* V_Si at the Si/W-terminated C11b WSi2(110) surface, bulk-terminated surface: PBEsol (remark: the same calculation in r2SCAN missed its lab check on pure metals' adatoms; this ideal face wouldn't be stable in equilibrium; may not be converged with the cell's size) ΔE_f + ΔE_m for diffusive transport along [-110], stoichiometric crystal at 300 °C 2.18 eV, total activation energy of diffusion (E_form + E_mig), direction perpendicular to [-110], stoichiometric crystal at 300 °C 2.18 eV